{"formula": "a-In-Ga-O (cation ratio In:Ga = 1:2)", "case": "O atom (bonded to 2 In and 2 Ga; 3.27 Å from the defect) at an O vacancy (charge +2; the missing O was bonded to 3 Ga; nearest metals Ga at 2.0 Å, Ga at 2.1 Å, Ga at 2.2 Å, In at 3.2 Å and Ga at 3.7 Å)", "xc": "HSE06 on r2SCAN geometries", "remark": "such values missed their lab check; a learned potential made the glass; includes a lasting rearrangement of the glass", "nuclear quadrupole coupling constant C_Q of ¹⁷O [MHz]": -3.37}
{"formula": "amorphous Ga-Zn oxide (Ga:Zn = 5:1)", "case": "O atom (bonded to 3 Ga at 1.88 to 1.91 Å), defect-free, quenched sample 5", "xc": "HSE06 on r2SCAN geometries", "remark": "such values missed their lab check; a learned potential made the glass", "nuclear quadrupole coupling constant C_Q of ¹⁷O [MHz]": 6.32}